{"formula": "Au4Si", "sg": "C2221", "xc": "r²SCAN", "bulk resistivity times mean free path along the axis where the product is largest [×10⁻¹⁶ Ω m²]": 59.1}
{"formula": "Rh2Al", "sg": "Cmcm", "xc": "r²SCAN", "bulk resistivity times mean free path along the axis where the product is largest [×10⁻¹⁶ Ω m²]": 16.8}
{"formula": "Ba₃Al₃Si₂", "sg": "Cmcm", "xc": "r²SCAN", "bulk resistivity times mean free path along the axis where the product is largest [×10⁻¹⁶ Ω m²]": 128}
{"formula": "ZrPd₅In₄", "sg": "P4/mmm", "xc": "r²SCAN", "bulk resistivity times mean free path along the axis where the product is largest [×10⁻¹⁶ Ω m²]": 25.7}
{"formula": "Hf₂Pd₃Cu₃", "sg": "R32", "xc": "r²SCAN", "bulk resistivity times mean free path along the axis where the product is largest [×10⁻¹⁶ Ω m²]": 16.3}
{"formula": "Nb₅GaP₂", "sg": "I4/mcm", "xc": "r²SCAN", "bulk resistivity times mean free path along the axis where the product is largest [×10⁻¹⁶ Ω m²]": 15.8}
{"formula": "Rh3Sn2", "sg": "P-3m1", "xc": "r²SCAN", "bulk resistivity times mean free path along the axis where the product is largest [×10⁻¹⁶ Ω m²]": 29.7}
{"formula": "SrCuGe", "sg": "P6̄m2", "xc": "r²SCAN", "bulk resistivity times mean free path along the axis where the product is largest [×10⁻¹⁶ Ω m²]": 38.1}